DFT results

wurtzite GaN with P on 2.08% of the anion sites (stress-free, Ga48PN47 cell, lowest unconstrained path found for polarization reversal in 48 formula units) was studied in HSE06 on r2SCAN+rVV10 geometries, where its calculated energy band gap (at the transition state) equals 2.9 eV. Interstitial Au in Nb4N3 (I4/mmm) was studied in optB86b-vdW on r2SCAN geometries (remark: not checked against measurements), where its dissolution energy of Au, referenced to bulk Au equals 4.96 eV. an adatom of oxygen on the (10-11)-oriented ruthenium surface (O coverage 4.5 atoms/nm² (3 per cell), most weakly bound adatom at its most stable site, the rest staying adsorbed) was studied in rev-vdW-DF2, where its height of O relative to the top atomic plane of the clean surface equals 1.16 angstrom, its distance from the oxygen atom to its nearest ruthenium neighbor equals 2.00 angstrom, its distance d_O–O to the nearest neighbouring O of the overlayer equals 4.14 angstrom and its Bader charge on O equals -0.80 e. Within rev-vdW-DF2, Ir(CH3C(O)CHC(CH2)O)(CO)2 on Ir(100) is found to have a total net Bader charge summed over the adsorbate atoms of -0.47 e, an adsorbate-induced work function change, one adsorbate per 1.86 nm² of -0.45 eV and a highest adsorbate normal-mode frequency (harmonic approximation) of 3084 cm⁻¹. the dissociation of adsorbed Si2H6 into adsorbed SiH3SiH2 and H on CO-precovered Co/Si-terminated CoSi(100) (3.4 CO/nm²) (in-plane cell area 1.17 nm²) was studied in harmonic transition-state theory on RPBE//rev-vdW-DF2 (remark: no saddle was found on the path), where its log10 of the reverse rate constant in s⁻¹ at 300 °C, per site at unit coverages equals 9.7 and its log10 of the reactive sticking probability at 300 °C, assuming no blocking by the layer equals 0.0. A C atom (in C2H6N; bonded to 3 H and N; one of 2 alike) of the adsorbed product of the step Hf(NMe2)4 → Hf(NMe2)3* + NMe2* on W(110), with half a layer of O in threefold hollows (2×1) (coverage 0.88 per nm²) was studied in r2SCAN ΔSCF on r2SCAN+rVV10 geometries (remark: its lab check passed, but had no case like this; the product may have lower forms), where its C 1s BE (vs. E_F, one-point calibration to experiment) equals 285.24 eV. Vacancy-assisted Y migration in trigonal Ni2Al3 (P-3m1, No. 164) (substitutional on the Ni site, paired with V_Ni) was studied in DFT-r2SCAN (remark: in the lowest pair an atom of Al has filled the Ni vacancy and left its own site empty), where its magnetic moment of the yttrium atom in the minimum-energy configuration equals 0 Bohr magnetons, its relaxation volume in the lowest-energy state equals 13.9 Å^3, its nearest yttrium-aluminum separation in the lowest-energy state equals 2.89 angstrom and its nearest yttrium-nickel separation in the lowest-energy state equals 2.97 angstrom. Within DD-r2SCAN, a C antisite on the Si site next to a Cl substitutional on C in 4H-silicon carbide (P6_3mc, No. 186) (charge-state-specific ground-state geometry) (remark: not checked against measurements) is found to have a relaxation volume at charge +3, Fermi level at the top of the valence band of 1.8 Å^3, an Ω_rel for q = +3 with E_F at the conduction-band minimum of 3.3 Å^3, a biaxial strain coefficient of the formation energy ((001) plane, tensile strain positive) in charge state +3, Fermi energy at the valence-band maximum of -202 meV/%, a dE_f/dε for uniaxial stress ∥ [100] (ε > 0 in tension, q = +3, E_F = E_VBM, min. over orientations) of -117 meV/% and a max. dE_f/dε over orientations (uniaxial stress ∥ [100], tensile ε > 0, q = +3, E_F = E_VBM) of -8 meV/%. Within transition-state theory with Eckart tunneling on ωB97M-V//ωB97X-D3(BJ), the gas-phase oxidative addition Ir(EtCp)(CO) + CH3CH2I → Ir(C2H5)(EtCp)I(CO) (remark: this method missed its lab check on rates; needs a change of spin, so may be far slower; overstated, as the saddle lies below the reactants; may be far slower at low pressure; a path in another spin may be far faster; strong spin-orbit coupling is left out; backside and radical paths weren't searched) is found to have a decadic logarithm of the fraction of reactive collisions for the singlet pathway in the infinite-pressure limit at 100 °C of -3.3, a decadic logarithm of the fraction of reactive collisions for the singlet pathway in the infinite-pressure limit at 200 °C of -4.1, a decadic logarithm of the fraction of reactive collisions for the singlet pathway in the infinite-pressure limit at 300 °C of -4.6 and a decadic logarithm of the fraction of reactive collisions for the singlet pathway in the infinite-pressure limit at 400 °C of -4.9. Within DFT-r2SCAN, In2SSe2 quintuple layer of α-In2Se3 type (Se-In-Se-In-S from the top) (polar form = fourfold metal below, reversed form = fourfold metal above, evaluated at the polar form's lattice) (remark: not checked against measurements) is found to have an energy relative to the polar phase of 6.70 meV per 5-atom cell and a V(top vacuum) − V(bottom vacuum) of 1.555 V. an O vacancy in amorphous In-Ga-Zn oxide (In:Ga:Zn = 10:1:1) (177-atom sample no. 7) was studied in DD-PBE0 + transition-state theory with r2SCAN prefactors (remark: a learned potential made the glass; not checked against measurements; corrected for the glass's own relaxation), where its log10 D_eff [cm²/s] (T = 200 °C, E_F = CBM, trapping at q = 0) equals -14.5. The band of the torsion of OH bonded to Si (one mode per cell) at the reacting site before the step O-MoCl4* + N2H4 → O-MoCl3(NHNH2)* + HCl (earlier: MoCl5 binds at O-H and loses Cl as HCl) on Q³ α-cristobalite SiO2(101) surface (4.9 SiOH nm⁻²) (in-plane cell area of 1.6 nm²) was studied in DFT-PBEsol (remark: such values missed their lab check in r2SCAN+rVV10), where its vibrational frequency in the harmonic approximation equals 528 cm⁻¹. Within DFT-PBEsol, Bi_3 cluster on the clean TiC(100) surface (most stable configuration found, no reaction with the surface) (remark: the same calculation in r2SCAN+rVV10 missed its lab check) is found to have an E_b = [n E_adatom/slab − E_cluster/slab − (n − 1) E_slab]/n of 0.52 eV, a detachment energy of one atom to an isolated adatom of 0.52 eV and an average energy per atom needed to remove all atoms of the cluster from the surface to vacuum as free atoms of 3.17 eV. An O atom (bonded to 1 In and 3 Zn; 3.09 Å from the defect) at interstitial H (charge -1; as a hydroxyl; nearest metals Zn at 2.3 Å, In at 2.5 Å, Ga at 2.8 Å, In at 3.0 Å and Zn at 3.2 Å) in amorphous oxide with a metal composition of In:Ga:Zn = 5:1:6 was studied in DFT-r2SCAN (remark: such values missed their lab check; a learned potential made the glass; it may ionize in a larger cell; metals trap two of the electrons, and in HSE06 such forms are almost never as stable as charge +1; includes a lasting rearrangement of the glass), where its oxygen-17 quadrupolar coupling C_Q equals 2.52 MHz and its EFG asymmetry parameter η equals 0.69. Within LAK on r2SCAN geometries, an O atom (bonded to 3 In and 1 Ga; 3.37 Å from the defect) at an O vacancy holding one H (charge +1; as H on metal; the missing O was bonded to 4 In; nearest metals In at 2.1 Å, In at 2.3 Å, In at 2.5 Å, In at 2.6 Å and Ga at 3.3 Å) in amorphous oxide with a metal composition of In:Ga:Zn = 4:1:1 (remark: such values missed their lab check; a learned potential made the glass) is found to have an oxygen-17 quadrupolar coupling C_Q of -2.37 MHz. A Zn atom (bonded to 4 O; 3.43 Å from the defect) at an O vacancy (charge 0; the missing O was bonded to 1 Ga and 3 Zn; nearest metals Ga at 1.4 Å, Zn at 1.6 Å, Zn at 2.2 Å, Zn at 2.3 Å and Zn at 3.2 Å) in a-GaZnO (Ga:Zn = 1:2) was studied in DFT-r2SCAN (remark: such values missed their lab check; a learned potential made the glass), where its ⁶⁷Zn quadrupolar coupling constant C_Q equals 39.0 MHz and its EFG asymmetry parameter η equals 0.56.